Simulation summary

Crystal	Case	Theory	Remark	Segregation energy relative to the equivalent site in bulk RuAl (negative if bound), most stable site [eV]
interstitial C at the Σ5(310)[001] STGB in CsCl-type RuAl	solute concentration per unit boundary area: 1.18 nm⁻²	RPBE	not checked against measurements	-0.80